DFT results

LaAgMg3In2 (P-4m2, tetragonal)
functional: PBEsol+D3(BJ)
density of states within about 0.4 eV of the Fermi level: 0.467 states/eV per atom
energy of mixing from LaAgIn5 and LaAgMg5 in the P4/mmm structure: -96.63 meV/atom

InAl3P2As2 (R3m, rhombohedral), under biaxial strain of +1% in the (0001) plane
functional: SevenNet-0 (machine-learned potential)
volume: 23.7 Å³/atom

Fe2CoPt3 (P2/m, monoclinic)
functional: r2SCAN
volume: 13.8 Å³/atom

Al7P2As2Sb3 (I-4m2, tetragonal)
functional: PBEsol
remark: doubtful
mean electronic relative permittivity: 10.49
mean lattice thermal conductivity at 300 K: 22.12 W/(m K)
lattice thermal conductivity across the c axis at 300 K: 27.19 W/(m K)
mean lattice thermal conductivity at 300 K with a single isotope of each element: 22.36 W/(m K)
long-wavelength refractive index (mean over directions): 3.240

Ba2FeO2F2 (I4/mmm, tetragonal)
functional: r2SCAN
formation energy: -2.95 eV/atom

ZrNi2Si2 (I4/mmm), -2.25% biaxial strain in the (110) plane, other dimensions held
functional: PET-OMat-S (machine-learned potential)
energy relative to the unstrained cell: 18.12 meV/atom
mean in-plane stress, positive in tension: -9.923 GPa

Mg6SSe2Te3 (Pm, monoclinic)
functional: PBEsol
formation energy: -1.03 eV/atom

MgRh3B (Amm2, orthorhombic)
functional: PBEsol
remark: without LO-TO splitting
highest zone-center phonon frequency: 627 cm-1

B2PSb (R3m, rhombohedral), uniaxial strain ε = +0.5% along [0001]
functional: LDA
energy relative to the unstrained cell: 0.349 meV/atom
uniaxial stress, positive in tension: 1.528 GPa

In2HfO5 (Cmcm, orthorhombic)
functional: PET-OMAD-S (machine-learned potential)
shear modulus (Hill average): 50.89 GPa
Young's modulus (Hill average): 137.7 GPa
Poisson's ratio (Hill average): 0.353
longitudinal speed of sound in a polycrystal: 5.608 km/s
transverse speed of sound in a polycrystal: 2.673 km/s
elastic Debye temperature: 369.4 K

CuCdAlS3 (Cm, monoclinic), under biaxial strain of +1% in the (001) plane
functional: r2SCAN
remark: without LO-TO splitting
highest zone-center phonon frequency: 467 cm-1

AgLaF4 (P4/mmm, tetragonal)
functional: LDA
shear modulus (Hill average): 24.27 GPa
Young's modulus (Hill average): 66.78 GPa
elastic constant C11: 160.2 GPa
elastic constant C12: 76.08 GPa
elastic constant C13: 60.85 GPa

Sr2Ni2In3Sn3 (C2, monoclinic)
functional: r2SCAN
formation energy: -0.43 eV/atom

AuInSn (P2/m)
functional: PBEsol
remark: without LO-TO splitting
highest zone-center phonon frequency: 144 cm-1

AgAl2S3I (Cm, monoclinic)
functional: SCAN0
theoretical smallest direct gap: 3.956 eV

Ti3Mo3N4 (P4mm, tetragonal)
functional: HSE06
density of states within about 0.2 eV of the Fermi level: 0.518 states/eV per atom